Simulation summary

[DFT (r2SCAN)] Al1 O3 Si1 (P-31m, #162): compression modulus = 167 GPa
[DFT (r2SCAN)] hexagonal Laves phase Mn2Co3Ge (P6_3/mmc, #194), (10-12)-oriented surface: specific surface energy = 1.92 J m⁻²
[r2SCAN+rVV10] Cs1 Hf8 S14 Sc17 Se28 (C2/m, #12): net magnetization = 0.00 μB per atom
[DFT (PBEsol)] spinel Sn3N4: cell volume per atom = 13.2 Å³/atom
[r2SCAN+rVV10] Br4 Cd3 I4 Sn2 Te1 (P3m1, #156): density = 5.33 g cm⁻³, energy relative to the most stable decomposition products = 82 meV/atom, cohesive energy of the solid = 2.47 eV per atom
[DFT (r2SCAN)] Na2TiO3 (Cc), (110) surface (remark: perhaps lowered by a distortion): specific surface energy = 0.67 J m⁻²
[r2SCAN+rVV10] magnesium thallium tin arsenide (Mg2TlSn2As5) (C222, #21), (100)-oriented surface: valence band maximum below the vacuum level = 4.29 eV
[r2SCAN+rVV10] francium niobium oxide (FrNb3O6) (R-3, #148), (0001)-oriented surface (remark: may be polar): specific surface energy = 0.69 J m⁻²
[DFT (r2SCAN)] Ba2 Ca1 O10 Si2 Sr3 (Cmcm, #63), (111)-oriented surface: r2SCAN E_ads(H2, molecular) = -0.13 eV
[DFT (r2SCAN)] hafnium arsenide (HfAs2) (Pnma, #62), interstitial helium: interstitial helium binding energy = -2.53 eV, volume occupied by a single inserted He atom = 6.6 Å^3, difference in total cell magnetic moment (with minus without one interstitial He atom) = 0.00 μB
[DFT (r2SCAN)] intermetallic TiGa2Al2 (Cmcm, #63): net magnetization = 0.00 μB per atom
[DFT (r2SCAN)] Mn3Co8Si5 (Pm-3m), (221) surface: specific surface energy = 2.58 J m⁻²